[transition-state theory on r²SCAN+rVV10] non-crystalline Zn2SiO4, reaction Si-O + NH3 → Si-NH2 + H-O of one molecule with one Si-O bond, scission of one typical 1.63 Å bond, first shell of attacked Si: 4 O, of departing O: 1 Si + 2 Zn, O-centered angles involving this bond 124° and 129° (remark: not checked against measurements; a learned potential made the glass; other bonds change too; includes the molecule's move from another atom, where it may react more easily; the attacked bond doesn't fully break; no tunnelling or back reaction): log10 of the prefactor in s⁻¹ (including the zero-point term, 25 °C) = 14.3, log10 of the prefactor in s⁻¹ (including the zero-point term, 400 °C) = 13.5, log10 of the prefactor in s⁻¹ (including the zero-point term, 900 °C) = 13.3